| formula | case | theory | remark | charge-transition level (+2/0) above the valence band edge of bixbyite In2O3 [eV] |
|---|---|---|---|---|
| O vacancy with added NH near the interface of amorphous Al2O3 on bixbyite In2O3(001) | 0.0 Å into the bixbyite In2O3 from interface 1 | DFT-HSE06 | one site in one model; the glass itself may hold the carrier; this method missed its lab check | 0.79 |